First-principles data

Q: What does ωB97X-D3(BJ) give for gaseous CCl2Br2⁻ (doublet, anion of: dibromodichloromethane)?
A: The angle between two C–Cl bonds is 112 °.